{"compound": "vacant O site in low-density amorphous InGaZnO4 (mass density 5.24 g/cm³)", "system": "mean over 7 sites with 1 In + 1 Ga + 1 Zn around the O site", "method": "HSE06 hybrid DFT", "remark": "a learned potential made the glass; not checked against measurements", "Em,min for one vacancy hop, q = +2 [eV]": 0.64}